DFT results

double perovskite Ba2CaO6Te by r²SCAN -> average surface energy γ_avg of the Wulff particle 1.19 J m⁻², equilibrium crystal shape (ECS) flatness 1, elongation of the equilibrium crystal habit 1, sphericity of the Wulff shape 0.97, 5 nm particle formation energy -2.493 eV/atom
Nb3S4 (space group P63/m, hexagonal) by r2SCAN+rVV10 -> density 5.01 g/cc, decomposition energy (negative if stable) -10 meV per atom, cohesive energy 5.97 eV/atom, DOS at the Fermi level 0.46 per eV per atom
CoPd (space group Cmcm, orthorhombic), (021) slab by RPBE -> specific surface energy 1.51 J m⁻²
Ga2MgNi3 (space group P-3m1, trigonal) by r²SCAN -> magnetic moment per atom 0.00 μ_B/atom
AlB4HN4O6Si2 (space group P1, triclinic) by G0W0@r2SCAN -> theoretical minimum direct gap minus fundamental gap from G0W0, excluding exciton binding 0.76 eV
AlB2 (space group P6/mmm), compare: mixture by LDA against the same mixture relaxed again -> ΔE_LDA vs. competing-phase mixture 3 meV per atom
half-Heusler GeHfPt, H at an interstitial site (H(i)) by r²SCAN (remark: in a cell of 12 atoms) -> volume change on inserting one H atom 1.9 Å³
NiPSc (space group Pnma, orthorhombic) by r²SCAN -> V/N 13.8 Å^3/atom
Be5Hf3Tl (space group R-3m, rhombohedral) by r2SCAN+rVV10 -> magnetic moment per atom 0.00 μ_B/atom
CdMnNi2Sn (space group P3m1, trigonal) by r²SCAN -> shear elastic modulus 50 GPa, E 130 GPa
B4Hf2N3Sc3 (space group P63mc, hexagonal), (0001) slab by GGA-PBEsol -> specific surface energy 3.06 J m⁻²
KMoPb4Sn10Te16 (space group P4/mmm, tetragonal) by r2SCAN+rVV10 -> theoretical VBM–CBM gap 0.00 eV
Ca2Pb3Sr3 (space group P63/mcm, hexagonal), (0001) slab by r²SCAN -> specific surface energy 0.50 J m⁻²
Ac2GaAlO6 (space group Fm-3m), (110) surface by r²SCAN (remark: may be polar) -> specific surface energy 3.66 J m⁻²
Cs2SnTe4Zr (space group P2/c, monoclinic), (10-1) slab, slab: large by the study of adsorption in HSE06 (starting from r2SCAN+rVV10's structures) -> H2O adsorption energy (HSE06) -0.64 eV
Mo3As (space group I-42m), (110) surface by r²SCAN -> specific surface energy 1.14 J m⁻²